Computed values

Q: What does r2SCAN+rVV10 give for pyrite-type CdSe2 (Pa-3) (temperature: 300)?
A: The c-axis lattice thermal conductivity at 300 K from the Boltzmann transport equation with r2SCAN is 1.70 W/(m·K).

Task: estimate the r2SCAN meta-GGA result for CuAg2AsS4 (I-42m, No. 121) (temperature: 300).
Answer: c-axis lattice thermal conductivity at 300 K from the Boltzmann transport equation with r2SCAN 0.51 W/(m·K)

Q: What does r2SCAN+rVV10 give for Zn3TeS2 (Cmc21) (temperature: 300)?
A: The c-axis lattice thermal conductivity at 300 K from the Boltzmann transport equation with r2SCAN is 15.54 W/(m·K).

Task: estimate the r2SCAN+rVV10 result for CdMgCl4 (P2/m, No. 10) (temperature: 300).
Answer: c-axis lattice thermal conductivity at 300 K from the Boltzmann transport equation with r2SCAN 1.23 W/(m·K)

Q: What does r2SCAN meta-GGA give for MgLa2GeO6 (R-3, No. 148) (temperature: 300)?
A: The c-axis lattice thermal conductivity at 300 K from the Boltzmann transport equation with r2SCAN is 3.75 W/(m·K).

Task: estimate the r2SCAN meta-GGA result for chalcopyrite ZnGeP2 (I-42d, No. 122) (temperature: 300).
Answer: c-axis lattice thermal conductivity at 300 K from the Boltzmann transport equation with r2SCAN 41.28 W/(m·K) and relative increase in r²SCAN κ_lat at T = 300 K on removing phonon-isotope scattering 8.6 %
In the lab, ZnGeP2 (I-42d) shows a thermal conductivity of 36 W/(m K) (chalcopyrite, single crystal, along c).

Task: estimate the r2SCAN meta-GGA result for Th3CrLu2O12 (Cmmm, No. 65) (temperature: 300).
Answer: c-axis lattice thermal conductivity at 300 K from the Boltzmann transport equation with r2SCAN 2.25 W/(m·K)

Task: estimate the r2SCAN meta-GGA result for PKU-5 (Al4B6O15) (temperature: 300).
Answer: c-axis lattice thermal conductivity at 300 K from the Boltzmann transport equation with r2SCAN 23.31 W/(m·K) and ratio of lattice thermal conductivity to coefficient of linear thermal expansion at 300 K (r2SCAN) 3.76 MW/m